compound	symmetry	case	method	formation energy [eV]
orthorhombic PdCu₂Be₆	No. 74	neutral Cu vacancy (VCu), Cu-rich	r2SCAN+rVV10	2.2
cubic Sc₂AuZn	No. 225	neutral Zn vacancy (VZn), Zn-rich	r2SCAN	1.1
cubic Ti₇Nb₂N₉	No. 225	neutral N vacancy (VN), N-rich	r2SCAN	0.7
orthorhombic Y₂CdSe₄	No. 74	neutral Se vacancy (VSe), Se-rich	r2SCAN+rVV10	2.8
cubic Mg₁₃Ti₃O₁₄	No. 221	neutral Ti vacancy (VTi), Ti-rich	r2SCAN	1.1
tetragonal KHf₂N₃	No. 139	neutral N vacancy (VN), N-rich	PBEsol	3.7
cubic CaCu₅V₂O₁₂	No. 201	neutral O vacancy (Vac(O)), O-rich	r2SCAN	0.9
monoclinic Sr₂DySbO₆	No. 14	neutral O vacancy (VO), O-rich	r2SCAN	4.9
monoclinic LiCa₃AlAs₂Se₂	No. 10	neutral Se vacancy (VSe), Se-rich	r2SCAN+rVV10	5.2
cubic double perovskite Sr₂AlNbO₆	-	neutral O vacancy (VO), O-rich	r2SCAN	6.9
trigonal NiB₃₆N₃₆	No. 156	neutral B vacancy (VB), B-rich	r2SCAN+rVV10	4.4
orthorhombic KZnH₃	No. 19	neutral Zn vacancy (VZn), Zn-rich	r2SCAN	0.9